DFT results

Ba2CaC6O6N6 (space group #148) / r2SCAN / modulus of rigidity: 25 GPa / E-modulus: 65 GPa
Zr2TiO6 (space group #14) / r2SCAN / modulus of rigidity: 61 GPa / E-modulus: 160 GPa
Ti3Rh2Cd3 (space group #123) / r2SCAN / modulus of rigidity: 50 GPa / E-modulus: 130 GPa
schafarzikite-type ZnSb2O4 / r2SCAN / modulus of rigidity: 18 GPa / E-modulus: 49 GPa
Hf3ZrO (space group #148) / r2SCAN / modulus of rigidity: 79 GPa / E-modulus: 200 GPa
Tl2MgCl8 (space group #12) / r2SCAN+rVV10 / modulus of rigidity: 9 GPa / E-modulus: 22 GPa
Cs8Cu16ZrV7Se32 (space group #1) / r2SCAN+rVV10 / modulus of rigidity: 9 GPa / E-modulus: 23 GPa
YSc2Mg2 (space group #139) / r2SCAN / modulus of rigidity: 25 GPa / E-modulus: 64 GPa